Calculated properties

formula & symmetry & system & method & remark & result \\
\hline
Al3 B1 In1 P5 & Cm, no. 8 & - & evGW0@r²SCAN & - & calculated band gap 1.89 eV \\
Zr4NO & P-421m & - & DFT (r2SCAN) & - & density 6.799 g/cm³; mean distance to the nearest neighbour 2.243 Å \\
CuGeSbSe & R3m & - & DFT-PBEsol & - & density of states within about 0.2 eV of the Fermi level 0.133 states/eV per atom \\
Ni₃AgIn₅ intermetallic & I4̄m2, no. 119 & - & DFT-PBEsol & - & formation energy -0.07 eV/atom \\
Mg₄Sc₅Ni intermetallic & P4/mmm, no. 123 & - & DFT (LDA) & - & volume 20.4 Å³/atom \\
iridium aluminum oxide IrAlO₄ & I4₁md, no. 109 & - & DFT-PBEsol & - & volume 9.7 Å³/atom \\
B2 Ga4 P5 Sb1 & P3m1, no. 156 & - & DFT (r2SCAN) & - & lattice constant a 3.712 Å; lattice constant c 18.56 Å; density 4.326 g/cm³; mean distance to the nearest neighbour 2.200 Å \\
C2 Hf3 S2 Ti1 & P3̄m1, no. 164 & +2.4% biaxial strain in the (0001) plane, other dimensions held & DFT (r2SCAN) & doubtful & energy relative to the unstrained cell 21.15 meV/atom \\
Cu4AlGa2BS8 & C2 & -1.5% biaxial strain in the (001) plane & MACE-MPA-0 (machine-learned potential) & - & energy relative to the unstrained cell 3.626 meV/atom; mean in-plane stress, positive in tension -2.196 GPa \\
F6 O2 Si1 Zn3 & P3̄m1, no. 164 & - & SevenNet-l3i5+D3(BJ) (machine-learned potential) & - & lowest optical phonon at the zone centre (negative if imaginary) -47.01 cm⁻¹ \\
barium tungsten nitride Ba₃W₂N₆ & I4/mmm, no. 139 & - & hybrid DFT (HSE06) & - & density of states within about 0.4 eV of the Fermi level 0.077 states/eV per atom \\
As1 In6 P3 Sb2 & P3m1, no. 156 & - & OFR2 & - & formation energy -0.22 eV/atom \\
As4 Ga3 In4 Sb3 & R3m, no. 160 & at 8 GPa & PET-OMat-S+D3(BJ) (machine-learned potential) & - & volume 25.5 Å³/atom \\
carbon disulfide (CS₂) & Pa3̄, no. 205 & at 2 GPa & HSE06+D3 & - & calculated smallest direct gap 4.033 eV; enthalpy relative to the P42/mnm structure -6.75 meV/atom \\
C3H9Br2ISe & C2/c & - & DFT (r2SCAN) & - & formation energy -0.25 eV/atom \\
Mg5 Se3 Te3 Zn1 & P3m1, no. 156 & -0.75% biaxial strain in the (11-20) plane & HLE17 & - & mean electron effective mass 0.23 m_e \\